First-principles data

* SrLaAl4 in F-43m, cubic: DFT (r2SCAN) (remark: metallic, and in good metals electrons carry most of the heat) Pugh's ratio B/G 1.38, compressional wave velocity 5.43 km/s, transverse sound velocity 3.30 km/s, average acoustic velocity 3.64 km/s, θ_D 382 K, theoretical minimum κ_L 0.83 W/(m K)
* Ca5YIn6 in Immm, orthorhombic: DFT (r2SCAN) (remark: metallic, and in good metals electrons carry most of the heat) Pugh's ratio B/G 1.78, compressional wave velocity 3.87 km/s, transverse sound velocity 2.19 km/s, average acoustic velocity 2.44 km/s, θ_D 239 K, theoretical minimum κ_L 0.50 W/(m K)
* La3Ga2Al in P4/mmm: DFT (r2SCAN) (remark: metallic, and in good metals electrons carry most of the heat) Pugh's ratio B/G 1.76, compressional wave velocity 4.02 km/s, transverse sound velocity 2.29 km/s, average acoustic velocity 2.54 km/s, θ_D 252 K, theoretical minimum κ_L 0.53 W/(m K)
* Rh3ZnIn2 in P4/mmm, tetragonal: DFT (r2SCAN) (remark: metallic, and in good metals electrons carry most of the heat) Pugh's ratio B/G 2.27, compressional wave velocity 5.13 km/s, transverse sound velocity 2.70 km/s, average acoustic velocity 3.02 km/s, θ_D 362 K, theoretical minimum κ_L 0.95 W/(m K)
* Pb3O2Br2 in Pnma, orthorhombic: r²SCAN+rVV10 Pugh's ratio B/G 2.02, compressional wave velocity 2.46 km/s, transverse sound velocity 1.34 km/s, average acoustic velocity 1.50 km/s, θ_D 152 K, theoretical minimum κ_L 0.33 W/(m K)
* RbCu3S2 in C2/m, monoclinic: DFT (r2SCAN) Pugh's ratio B/G 2.25, compressional wave velocity 3.92 km/s, transverse sound velocity 2.07 km/s, average acoustic velocity 2.32 km/s, θ_D 260 K, theoretical minimum κ_L 0.64 W/(m K)
* YSc2Te4 in C2/m, monoclinic: r²SCAN+rVV10 (remark: metallic, and in good metals electrons carry most of the heat) Pugh's ratio B/G 1.82, compressional wave velocity 3.93 km/s, transverse sound velocity 2.21 km/s, average acoustic velocity 2.46 km/s, θ_D 235 K, theoretical minimum κ_L 0.48 W/(m K)
* ZrIrCu2 in I4/mmm, tetragonal: DFT (r2SCAN) (remark: metallic, and in good metals electrons carry most of the heat) Pugh's ratio B/G 3.05, compressional wave velocity 4.78 km/s, transverse sound velocity 2.28 km/s, average acoustic velocity 2.57 km/s, θ_D 313 K, theoretical minimum κ_L 0.87 W/(m K)
* MgCN2 in R-3m, rhombohedral: DFT (r2SCAN) Pugh's ratio B/G 3.46, compressional wave velocity 7.73 km/s, transverse sound velocity 3.53 km/s, average acoustic velocity 3.98 km/s, θ_D 535 K, theoretical minimum κ_L 1.7 W/(m K)
* garnet-type Sr3Y2Ge3O12: DFT (r2SCAN) Pugh's ratio B/G 2.01, compressional wave velocity 6.13 km/s, transverse sound velocity 3.36 km/s, average acoustic velocity 3.74 km/s, θ_D 461 K, theoretical minimum κ_L 1.2 W/(m K)
* C14 Laves phase TiFe2 in P6_3/mmc, hexagonal: DFT (r2SCAN) (remark: metallic, and in good metals electrons carry most of the heat) Pugh's ratio B/G 1.68, compressional wave velocity 6.28 km/s, transverse sound velocity 3.62 km/s, average acoustic velocity 4.01 km/s, θ_D 505 K, theoretical minimum κ_L 1.3 W/(m K)
* AlSiS in R-3m, rhombohedral: r²SCAN+rVV10 Pugh's ratio B/G 1.63, compressional wave velocity 5.92 km/s, transverse sound velocity 3.44 km/s, average acoustic velocity 3.82 km/s, θ_D 409 K, theoretical minimum κ_L 0.92 W/(m K)